| Crystal | Symmetry | Case | Theory | Minimum W–P interatomic distance in charge state -1 [Å] | W dopant offset from the lattice site at q = -1 [Å] |
|---|---|---|---|---|---|
| cubic ordered In0.25Al0.75P | P-43m | substitutional W impurity at the In site, chemically ordered alloy | DFT-HSE06 | 2.43 | 0.01 |